Formula  Space group  Case  Method  Remark  Result
cubic Ge(110) covered by cubic SrF2(110), fit 2  -  -  r2SCAN+rVV10  -  W_sep 0.517 J m-2; shortest nearest-neighbor distance across the interface 2.05 Å; interface dipole (ID) -2.99 eV
RuTa on amorphous Al2O3  -  -  r2SCAN with HSE06 band edges  a learned potential made the glass; doubtful  p-type barrier height 4.36 eV
B1 Co1 Re2 Si2 Ta3  P-62m  (20-21)-oriented surface  r2SCAN  -  surface formation energy 2.76 J m-2
Im-3m W(110) on P63mc AlN(11-20)  -  -  r2SCAN+rVV10 with HSE06 band edges  this method failed a lab check: a barrier's change between two metals on one substrate  n-type barrier height 2.50 eV; p-type barrier height 3.14 eV
cubic CoSi2(111) covered by delafossite PtCoO2(0001)  -  -  r2SCAN+rVV10  -  W_sep 5.64 J m-2; shortest nearest-neighbor distance across the interface 2.23 Å; contact potential difference Φ(PtCoO2) − Φ(CoSi2) -0.0224 eV
cubic Si(110) covered by ζ-Fe2N-type W2C(010)  -  -  r2SCAN+rVV10  -  shortest nearest-neighbor distance across the interface 1.87 Å; interface dipole (ID) -0.542 eV
B4 O1 Sc3  R-3m  partner: Mg(0001)  r2SCAN  -  work of adhesion W_ad on Mg(0001) (r2SCAN) 1.91 J m-2; r2SCAN wetting ratio with Mg(0001) 1.56
orthorhombic CoB(210) contact to orthorhombic SrSnO3(101)  -  -  r2SCAN+rVV10 with HSE06 band edges  this method failed a lab check: a barrier's change between two metals on one substrate  n-type barrier height 1.41 eV; p-type barrier height 2.16 eV
BeTe(001) covered by TiGe2  -  -  r2SCAN with HSE06 band edges  this method failed a lab check: a barrier's change between two contacts on one III–V crystal; this method failed a lab check: a barrier's change between two nitrides or other such compounds on Si or Ge  n-type barrier height 1.79 eV; p-type barrier height 0.622 eV
Hf7 O16 Zr1  P-42m  -  r2SCAN  -  net magnetic moment μ 0.00 μB per atom
I4/mmm In(001) on Fm-3m SrO(100)  -  -  r2SCAN+rVV10  -  shortest nearest-neighbor distance across the interface 2.48 Å; interface dipole (ID) 2.30 eV
In0.375Ga0.625As0.4375Sb0.5625/In0.5625Al0.4375As0.6875Sb0.3125 on a (001) InAs substrate  -  -  HSE06 + SOC  -  conduction-band edge of In0.5625Al0.4375As0.6875Sb0.3125 above that of In0.375Ga0.625As0.4375Sb0.5625 0.239 eV; valence-band edge of In0.375Ga0.625As0.4375Sb0.5625 above that of In0.5625Al0.4375As0.6875Sb0.3125 0.320 eV; calculated E_g(In0.375Ga0.625As0.4375Sb0.5625) 0.323 eV; calculated E_g(In0.5625Al0.4375As0.6875Sb0.3125) 0.882 eV